Simulation summary

Task: estimate the DFT-HSE06 result for CsOsF6 (R-3m) (on the lattice of FrOsF6) (remark: doubtful: two programs disagree under PBEsol).
Answer: average Cs-site bond length (12 nearest neighbors) 3.366 angstrom